When AsGe2Se in R-3m is calculated with GGA-PBEsol, the volume is 20.0 Å³ per atom.
When the (131) facet of Al3Hf2 in Fdd2 is calculated with r²SCAN, the surface energy is 2.01 J/m².
We ran r²SCAN on MgCr2O4 in Fd-3m and found that its mean linear thermal expansion at 300 K in the full quasi-harmonic approximation by r2SCAN is 4.7 10⁻⁶/K, its share of the positive part of the expansion at 300 K that modes with a negative Grüneisen parameter cancel, by r2SCAN is 4 % and its ratio of the lattice thermal conductivity to the linear expansion at 300 K in r2SCAN is 11.80 MW/m. When MgCr2O4 (Fd-3m) is measured, the linear thermal expansion coefficient is 7.16 10⁻⁶/K (298 to 773 K).
We ran HSE06 on O2TeY2 in I4/mmm and found that its volume is 19.1 Å³ per atom.